When cubic zinc-blende GaN with 4.17% of the cations substituted by Mg and 4.17% by Zr (fully relaxed, single Ga44Mg2Zr2N48 SQS) is calculated with DFT (r2SCAN) (remark: not checked against measurements), the cell parameter a is 4.528 Å.
We ran rev-vdW-DF2 on Rh_5 on graphene (unreacted adsorbed state) (remark: the same calculation in r2SCAN+rVV10 missed its lab check) and found that its energy of the heaped or upright form less the flat-lying form is -0.81 eV.
We ran hybrid DFT (HSE06) on a dangling bond of As3≡Ga• type near the In0.5Ga0.5As(110)/Al2O3 interface (1.1 Å from interface 1 into the In0.5Ga0.5As, whose upper (110) face abuts Al2O3) (remark: one site in one model; one charge is only metastable; this method failed its lab check on Si and SiC) and found that its energy of the +1/0 transition level relative to the valence-band edge of In0.5Ga0.5As is 1.02 eV, its energy from the +1/0 defect transition level up to the In0.5Ga0.5As CBM is -0.50 eV, its +1/0 CTL referenced to the VBM of amorphous Al2O3 is 5.12 eV and its E_CBM(a-Al2O3) − ε(+1/0) is 0.32 eV.
We ran DFT (r2SCAN) on a Ga atom (bonded to 5 O; 3.61 Å from the defect) at an O vacancy holding two H (charge 0; as two H on metals; the missing O was bonded to 1 In and 2 Ga; nearest metals Ga at 1.9 Å, In at 2.4 Å, In at 3.1 Å, Ga at 3.3 Å and Ga at 3.4 Å) in amorphous ternary oxide containing indium and gallium in a mole ratio of 1 to 2 (remark: such values missed their lab check; a learned potential made the glass; includes a lasting rearrangement of the glass) and found that its nuclear quadrupole coupling constant C_Q of ⁷¹Ga is -13.1 MHz and its quadrupole asymmetry parameter η is 0.74.
We ran B3LYP-D4/C-PCM on the fourth transition state in the aqueous cleavage of the Hf-O bond of Hf(OH)3-OZr(OH)3 (a cluster model of doped or mixed HfO2) by HF2⁻ (3 further explicit waters, etchant at 1 mol/L, a path on which the metal first binds the new group; at this point: Hf-O breaks) and found that its Hf–O distance to the leaving group is 3.330 Å and its magnitude of the imaginary frequency ν‡ is 72 cm⁻¹.
When an In atom (bonded to 6 O; 2.75 Å from the defect) at interstitial H (charge +1; as a hydroxyl; nearest metals In at 2.5 Å, In at 2.7 Å, Ga at 2.7 Å, In at 2.8 Å and In at 2.9 Å) in amorphous indium gallium zinc oxide with an atomic ratio of In:Ga:Zn = 10:1:1 is calculated with DFT (r2SCAN) (remark: such values missed their lab check, which had only other elements; a learned potential made the glass; includes a lasting rearrangement of the glass), the QCC C_Q for In-115 is 187 MHz and the quadrupole asymmetry parameter η is 0.49.
We ran r2SCAN+rVV10 on a surface Ni atom (bonded to H and 4 Si, and to B of the adsorbate; 0.2 Å above the adsorbate-free surface's top heavy atom) beside reacted B2H6 (split into B2H5 (on Ni and Si) and H (on Si)) on clean (010)-oriented NiSi surface (Pnma convention, b shorter than a and c) (surface coverage 0.89 nm⁻²) (remark: the thin slab distorts; the surface is metastable, as it has a lower form; other products may be lower) and found that its bond length d(Ni-H) is 1.71 Å, its shortest Ni-Si bond distance is 2.23 Å, its longest Ni–Si bond is 2.34 Å and its Ni–B bond length to the adsorbate is 2.21 Å.
We ran rev-vdW-DF2 on the splitting of an adsorbed H2 molecule into 2 H adatoms on Br-precovered Mo(110), Br coverage 6.2 nm⁻² (periodic surface cell of 1.12 square nanometres) and found that its length of the breaking H-H bond at the TS is 1.12 Å, its magnitude of the imaginary vibrational wavenumber at the saddle point, slab kept rigid is 817 cm⁻¹, its net Bader charge of the adsorbate at the transition state is -0.35 e and its change in forward activation energy on including zero-point energy is -0.08 eV.
We ran LC-ωPBE-D3(BJ)/SMD//B3LYP-D4 on the H3PO4-assisted Si(OH)2F-NHSiH3 + H2O reaction (aqueous Si–N cleavage, silicon nitride cluster model) (associative pathway, 3 additional explicit waters, etchant concentration 1 mol/L) (remark: this method missed its lab check; ωB97M-V's Si-N barriers are far below those from measured etch rates) and found that its Gibbs free energy barrier at 25 °C (largest rise from the reactants or any preceding minimum) is 38.9 kJ/mol and its common logarithm of the transition-state theory (TST) rate per bond per second in 1 molar etchant at 25 °C is 6.0.
When the gas-phase reaction InH3(PMe3) → InH3 + PMe3 is calculated with a collision-limit estimate on ωB97M(2)//PBE0-D3(BJ) (remark: not checked against measurements), the common logarithm of an upper bound on the high-pressure-limit rate constant in s⁻¹ at 200 °C is 7.4, the common logarithm of an upper bound on the high-pressure-limit rate constant in s⁻¹ at 300 °C is 9.1 and the common logarithm of an upper bound on the high-pressure-limit rate constant in s⁻¹ at 400 °C is 10.2.
When the aqueous half-reaction [VO(OH)3] + H2O + H⁺ + e⁻ ⇌ [VO(OH)2(H2O)2] is calculated with PBE0-D3(BJ)/SMD//B3LYP-D4 with 12 explicit outer waters (remark: the method's mean absolute error on like measurements is 0.19 V), the standard reduction potential E° versus the standard hydrogen electrode is 0.68 V.
When an O atom (bonded to 1 In, 1 Ga and 1 Zn at 1.88 to 2.20 Å) in a-InGaZnO4 (cooling rate 3 K/ps) (defect-free, melt-quenched sample 2) is calculated with DFT (r2SCAN) (remark: such values missed their lab check; a learned potential made the glass), the oxygen-17 quadrupolar coupling C_Q is 4.07 MHz and the quadrupole asymmetry parameter η is 0.72.
When a two-atom system of uncharged Kr and Sb in free space (lowest-energy state found, with respect to the isolated atoms) is calculated with scalar-relativistic r2SCAN (remark: not checked against measurements), the interaction energy at a separation of 3.5 Å is 0.091 eV and the interaction energy at a separation of 3.75 Å is 0.032 eV.
When a freestanding [110]-oriented nanowire, 1.99 nm in diameter, of Cu in Fm-3m (69 atoms per period) is calculated with DFT (r2SCAN), the average relaxation-induced bond strain with respect to the ideal as-cut geometry is -0.4 % and the maximum internuclear distance across the wire is 19.9 Å.
When the gas-phase ion-pair formation e⁻ + SnH3(tBu) → SnH3⁻ + tBu⁺ + e⁻ is calculated with B2GP-PLYP-D3(BJ)//ωB97X-D3(BJ) (remark: not checked against measurements), the thermodynamic threshold energy at 0 K is 7.43 eV.
When H_i defect in amorphous In-Zn oxide, cation ratio In:Zn = 1:5 (sample #2, 150 atoms) is calculated with hybrid DFT (HSE06) (remark: a learned potential made the glass; not checked against measurements; the RPA puts such levels lower in energy), the charge transition level ε(+1/-1) below the CBM using the lowest-energy site of each charge state (-1 state restricted to the hydride) is -1.23 eV and the E_CBM − ε(+1/-1), each charge state in its own ground-state site is -1.20 eV.